According to DD-PBE0 on r2SCAN geometries, W interstitial in a-Zr₂Al₂O₇ (charge +1, Fermi level at mid-gap, mean over cells' lowest sites) (remark: not checked against measurements; a learned potential made the glass) has a solution energy (against a free W atom) of -4.29 eV. According to HISS, a native Al interstitial in wurtzite aluminum nitride in P6₃mc, hexagonal (net spin 0 μB at charge +3 and 1 μB at charge +2, in a metastable form at charge +2) (remark: one charge is never the lowest (negative U); this method missed its lab check) has a transition level above valence band (+3/+2) of 4.33 eV and a transition level below conduction band (+3/+2) of 2.29 eV. At the r2SCAN on r2SCAN+rVV10 geometries level, one N2 molecule in non-crystalline GeS₂ (at one cell's bottleneck, in a ring of 9 Ge and 9 S atoms, centred 2.42 Å from the nearest atom of the undisturbed glass, closest contact N to S 3.11 Å) (remark: not checked against measurements; a learned potential made the glass; the energy may include a settling of the glass) shows a barrier to permeation (highest point of the easiest path through the glass, relative to the free gas) of 0.53 eV and a barrier to diffusion (highest point of the easiest path through the glass, relative to the lowest site) of 0.60 eV. At the DFT (PBEsol) level, the band of the antisymmetric C-H stretch of CH3 bonded to N (the 3rd highest in wavenumber of 3 such; one mode per cell) at the reacting site after the step Hf-O-H* + SiH(NMe2)3 → Hf-O-SiH(NMe2)2* + HNMe2 (earlier: HfCl4 binds at O-H and loses Cl as HCl, then H2O replaces the grafted group's Cl with OH, releasing HCl (three times)) on α-cristobalite SiO₂(101) surface with 4.9 single silanol groups per nm² (1.6 nm² cell) (remark: such values missed their lab check in r2SCAN+rVV10; the product may have lower forms) shows a harmonic wavenumber of 2936 cm-1. At the rev-vdW-DF2 level, an ordered monolayer of the phosphonic acid C12H11O3P (R-PO(OH)2 → RPO3H* + ½ H2, R = biphenyl-4-yl) on (110) face of bare tantalum (5.21 molecules per nm², 2 per cell) (remark: this kind of calculation missed its lab check; a proton has passed between the heads, so the equation gives their average form) shows a monolayer thickness (from the uncoated surface's top atom to the molecules', not counting H) of 11.9 Å. According to harmonic transition-state theory on RPBE//rev-vdW-DF2, splitting of Hf(HCl)(NH)Cl₃* into Hf(NH)Cl₃* + HCl* on the mixed hafnium/nitrogen-terminated HfN(100) surface (remark: freeing the products takes more than this barrier; only an estimate, as no saddle converged; a reactant or product has no intact minimum) has a log10 of the forward rate constant in s⁻¹ (200 °C) of 11.8, a log10 of the forward rate constant in s⁻¹ (300 °C) of 11.9 and a log10 of the forward rate constant in s⁻¹ (400 °C) of 11.9. At the PBEsol on HSE06 geometries level, Al on the Hf site next to F on the O site in ferroelectric orthorhombic hafnia (charge +1, spin 1/2, on the O site with 3 Hf at a mean 2.10 Å, about C1 symmetry, nucleus: O with 3 Hf at 2.01 to 2.21 Å, 2.78 Å from the atom with the most spin) (remark: a lower, rearranged state exists; the electron may be partly the host's own) shows an isotropic ¹⁷O hyperfine coupling a of -4.82 MHz, an axial ¹⁷O hyperfine coupling b (A∥ = a + 2b) of -7.67 MHz, a quadrupole coupling eQVzz/h of ¹⁷O of 1.52 MHz and a net spin on the atom (in its Voronoi cell) of 0.048 electrons. At the rev-vdW-DF2 level, H atom on the mixed Al/Rh-terminated RhAl(110) surface bearing 2.0 Al(CH₃)/nm² (1.01 nm² cell) (remark: this method missed its lab check on clean surfaces) shows a formation energy (against H2(g)) of -0.49 eV and a change in adsorption energy from the clean surface (positive if weaker) of 0.01 eV. At the LAK level, YCoGe2 in Cmcm (remark: not checked against measurements) shows a Fermi surface area summed over both spins of 22.4 Å⁻², a mean Fermi velocity of 6.05 ×10⁵ m/s and a density of states at the Fermi level of 0.411 states/(eV atom). According to r2SCAN meta-GGA, an O vacancy with added H near the interface of SiO2 on the polar faces of 4H-SiC (model 3) (0.8 Å into the amorphous SiO2 from interface 1, the Si face, (0001), of 4H-SiC against SiO2) (remark: one site in one model; the carrier is trapped on other atoms nearby; its depth differs with its charge; not checked against measurements) has a binding energy (positive if bound) relative to a free H atom (charge -1 before and after) of 2.03 eV. At the r2SCAN+rVV10//rev-vdW-DF2 level, CH₃C(CH₂)OH* → CH₃C(CH)OH* + H* on Ir(100) (remark: not checked against measurements) shows a reaction energy (each species adsorbed separately) of -0.42 eV. According to r2SCAN meta-GGA, In on the Ga site next to a H interstitial defect in hexagonal gallium nitride (charge +1) (remark: such values missed their lab check) has an initial-state N 1s binding-energy shift from the perfect crystal (one atom 0.6 Å from the defect's centre) of 1.29 eV, an initial-state N 1s binding-energy shift from the perfect crystal (mean over 3 atoms 3.0 Å from the defect's centre) of 0.40 eV, an initial-state N 1s binding-energy shift from the perfect crystal (one atom 3.1 Å from the defect's centre) of 0.55 eV, an initial-state N 1s binding-energy shift from the perfect crystal (mean over 3 atoms 3.2 Å from the defect's centre) of 0.49 eV, an initial-state N 1s binding-energy shift from the perfect crystal (mean over 2 atoms 3.4 Å from the defect's centre) of 0.42 eV and an initial-state N 1s binding-energy shift from the perfect crystal (mean over 2 atoms 3.5 Å from the defect's centre) of 0.45 eV. According to HSE06 hybrid DFT, Ni on the Zr site in baddeleyite (zirconium dioxide) (charge 0, spin 1, about C1 symmetry, nucleus: O with 1 Ni at 2.10 Å and 3 Zr at 2.10 to 2.22 Å, 2.1 Å from the atom with the most spin) (remark: a lower, rearranged state exists) has an isotropic ¹⁷O hyperfine coupling a of -26.4 MHz, an axial ¹⁷O hyperfine coupling b (A∥ = a + 2b) of -5.98 MHz, a quadrupole coupling eQVzz/h of ¹⁷O of -1.84 MHz, a field-gradient asymmetry η of 0.24, a net spin on the atom (in its Voronoi cell) of 0.069 electrons and a net s spin on the atom (in its PAW sphere) of 0.006 electrons. At the optB86b-vdW on r2SCAN geometries level, Os on Co's site in CoSi2 in Fm-3m (remark: not checked against measurements) shows a solution energy (against bulk Os and bulk Co) of 1.43 eV. According to LDA on r2SCAN+rVV10 geometries, an m-ZrO₂ (111) slab in vacuum (P21/c, 6 cation layers) (bare, doped with 2 Gd for Zr and 1 O vacancy per 49 Å² cell, dopants in the outermost cation layer) (remark: not checked against measurements) has a solution energy (taking up bixbyite Gd2O3 and giving off monoclinic ZrO2) of -0.286 eV per Gd and a change on doping in the vacuum-level step (face near the dopants minus far face) of -0.28 eV. According to r2SCAN on r2SCAN+rVV10 geometries, a Ti atom (in Cl3Ti; bonded to 3 Cl, and to O of the surface) of the adsorbed product of the step O-H* + TiCl4 → O-TiCl3* + HCl on Ge(100)-(2×1), with one OH and one H on each dimer, and every OH on the same side of the row (coverage 0.78 per nm²) (remark: the product may have lower forms; less sure, as electrons probably drifted into a level that the hole pulls down) has a Bader charge of Ti (with the core hole, counting its charge) of 1.79 e and an adsorbate's gain of Bader electrons with the core hole (which overstates the charge transfer) of 0.72. At the r2SCAN+rVV10 level, a surface Co atom (bonded to 9 Co, and to C of the adsorbate; 0.1 Å above the adsorbate-free surface's top heavy atom; one of 3 alike) beside reacted SiMe3(NHSiMe3) (split into C5H16NSi2 (on Co) and CH3 (on Co)) on clean (0001) surface of cobalt (coverage 0.68 per nm²) (remark: other products may be lower) shows a shortest bond length Co-Co of 2.43 Å, a longest bond length Co-Co of 2.49 Å and a bond length Co-C (to the adsorbate) of 2.16 Å. At the r2SCAN+rVV10 level, the reaction Hf(OCH3)3* + F* + Si(CH3)3(OCH3)(g) → Hf(OCH3)4* + SiF(CH3)3(g) at a top Hf atom (originally bonded to 6 F) on amorphous HfF4 (1.39 nm² cell) (remark: not checked against measurements; a state may be metastable; one site of one small amorphous model) shows a reaction energy of the ligand's uptake of -0.04 eV. At the r2SCAN+rVV10 level, an orthorhombic (Pca2_1) HfO₂(001) ferroelectric capacitor with Mo(110) electrodes at zero bias (8 cation planes thick, bcc Mo strained to fit the film, abrupt single-domain model, polarization counted from cubic fluorite, with 1/2 H added for each outermost cation at its top interface, polarized toward the top interface, planes counted from the interface that the polarization points away from) (remark: not checked against measurements) shows a density of states at the Fermi level in cation plane 1 of 0.095 per eV per cation, a density of states at the Fermi level in cation plane 2 of 0.0053 per eV per cation, a density of states at the Fermi level in cation plane 3 of 0.00027 per eV per cation, a density of states at the Fermi level in cation plane 4 of 1.9e-05 per eV per cation, a density of states at the Fermi level in cation plane 5 of 4.5e-05 per eV per cation and a density of states at the Fermi level in cation plane 6 of 0.00054 per eV per cation. According to HSE06 hybrid DFT, an N-Si2Ga dangling bond near the polar GaN/Si₃N₄ interfaces (1.3 Å into the amorphous Si3N4 from interface 1, the Ga face, (0001), of GaN against Si3N4) (remark: one site in one model; the glass itself may hold the carrier; the carrier is trapped on other atoms nearby; involves a charge at which the stack's own anions bond to each other; this method missed its lab check; includes rebonding) has a mass-weighted displacement ΔQ between the charge states (+1/0) of 4.6 amu^½ Å. According to r2SCAN meta-GGA, an O atom (bonded to 2 Ga and 1 Zn at 1.83 to 1.92 Å) in amorphous gallium zinc oxide with an atomic Ga:Zn ratio of 1:1 (defect-free, quenched sample 7) (remark: such values missed their lab check; a learned potential made the glass; the sign means little, as η is near 1) has a quadrupole coupling C_Q of ¹⁷O of 4.22 MHz and a field-gradient asymmetry η of 0.97. According to HSE06 (relaxed in HSE06), interstitial H in amorphous In-Sn oxide (In:Sn = 5:1) (155-atom sample no. 2, Fermi level at the conduction band minimum, against ½H2) (remark: a learned potential made the glass; not checked against measurements; includes a lasting rearrangement of the glass) has a formation energy at the most stable site (charge -1, as a hydroxyl beside two trapped electrons) of 0.19 eV. At the r2SCAN + Kubo-Greenwood on PBEsol geometries level, randomly placed Nb atoms on Al sites in Al in Fm-3m (12.0 per 100 lattice sites, atoms at rest, averaged over directions) shows a residual resistivity of 82.3 μΩ cm and a residual resistivity per defect concentration of 6.8 μΩ cm per % of sites. According to r2SCAN+rVV10, antipolar orthorhombic (Pbca) Hf0.5Zr0.5O2 with Mg on 6.25% of the cation sites and compensating vacancies on 3.12% of the O sites (clamped to the polar phase's (111) plane at 0% biaxial strain, in its own lowest orientation, one quasi-random Hf15Zr15Mg2O62 cell) has a volume per cation site of 33.26 Å³ and a mean in-plane stress (positive if tensile) of 0.8 GPa. At the ωB97M-V/SMD//B3LYP-D4 level, Si-N bond breaking by H2O (NH₃-assisted, aqueous, Si3N4 cluster model SiH(OH)₂-NHSiH₃) (3 further explicit waters, etchant at 1 mol/L, associative path) (remark: this method missed its lab check) shows an electronic energy of the reactant complex relative to the separated reactants of -45.3 kJ/mol, an electronic energy of the first transition state relative to the separated reactants (Si-O forms and H transfer) of -13.2 kJ/mol, an electronic energy of the first intermediate relative to the separated reactants (adduct) of -38.8 kJ/mol, an electronic energy of the second transition state relative to the separated reactants (H transfer) of -12.8 kJ/mol, an electronic energy of the second intermediate relative to the separated reactants (adduct) of -46.6 kJ/mol and an electronic energy of the third transition state relative to the separated reactants (Si-N breaks) of -42.8 kJ/mol. According to LAK ΔSCF on r2SCAN geometries, a Zn atom (with a share of the trapped electrons; neighbours O at 1.95, 2.02 and 2.12 Å; nearest metal Zn at 2.48 Å; 1.62 Å from the defect) at an O vacancy (charge 0; the missing O was bonded to 4 Zn; nearest metals Zn at 1.6 Å, Zn at 1.8 Å, Zn at 1.9 Å, Zn at 2.1 Å and Zn at 3.5 Å) in amorphous In-Zn oxide (In:Zn = 1:3) (remark: not checked against measurements; a learned potential made the glass) has a core-level Zn 2p binding-energy shift (relative to its element's mean in the defect-free film) of 0.12 eV. According to rev-vdW-DF2 with HSE06 band edges, Au on the Ti site in Pb₂ZrTiO₆ (PZT 50/50) in R3m, rhombohedral (with the pure elements as reservoirs) (remark: not checked against measurements) has a formation energy with Fermi level in mid gap of 9.39 eV and a most stable charge with Fermi level in mid gap of -3 e. According to rev-vdW-DF2, the reaction H2O2* → 2 OH* on Rh(111) precovered with 11.9 O per nm² (1.01 nm² cell) (remark: this method missed its lab check on clean surfaces' barriers; any barrier to entering the layer is left out) has an energy of the transition state relative to the gas-phase reactant of -0.23 eV. At the HSE06 hybrid DFT level, C on the O site next to N on the O site in α-aluminum oxide in R3̄c, rhombohedral (in its lowest form at each charge) (remark: the spin is unsure; the supercell may bias an open shell's anisotropy; not checked against measurements) shows a change in formation energy at a hydrostatic volume change of -1.5% (charge +1, Fermi level at the valence band top) of 169 meV, a change in formation energy at a hydrostatic volume change of +1.5% (charge +1, Fermi level at the valence band top) of -170 meV, a change in formation energy at -2% biaxial strain in the (001) plane (charge +1, Fermi level at the valence band top) of 512 meV, a change in formation energy at +2% biaxial strain in the (001) plane (charge +1, Fermi level at the valence band top) of -314 meV, a change in formation energy at -1% strain under uniaxial stress along [100] in the most favourable orientation (charge +1, Fermi level at the valence band top) of 58 meV and a change in formation energy at +1% strain under uniaxial stress along [100] in the most favourable orientation (charge +1, Fermi level at the valence band top) of -81 meV. At the HSE06 hybrid DFT level, S on the O site next to an O vacancy in zincite (zinc oxide) (charge +1, spin 1/2, about Cs symmetry, nucleus: Zn with 2 O at 1.93 Å and 1 S at 2.24 Å, with the most spin) (remark: this charge is never the stable one) shows a quadrupole coupling eQVzz/h of ⁶⁷Zn of 32.3 MHz, a field-gradient asymmetry η of 0.48, a net spin on the atom (in its Voronoi cell) of 0.198 electrons, a net s spin on the atom (in its PAW sphere) of 0.024 electrons, a net p spin on the atom (in its PAW sphere) of 0.043 electrons and a net d spin on the atom (in its PAW sphere) of 0.005 electrons. At the HISS level, Hf_Ga defect near the interface between amorphous HfO₂ and the amorphous InGa₃Zn₂O₈ beneath it (1.4 Å into the amorphous InGa3Zn2O8 from interface 1, at a site bonded to 5 O) (remark: one site in one model; shallow levels aren't counted; includes a wider rearrangement of the stack) shows a stable charge across the gap of amorphous InGa3Zn2O8 of 1 e. At the r2SCAN+rVV10 level, the etch step *RuO3 + *Cl → RuO3Cl(g) (the Ru is an adatom, and takes Cl from the terrace) on Ru(101̄0) bearing 6.5 terrace Cl per nm² (0.92 nm² cell) (remark: r2SCAN+rVV10's magnetism here may be an artefact; the open-shell product is less sure) shows a zero-point correction to the reaction energy (to the separated products) of -0.03 eV.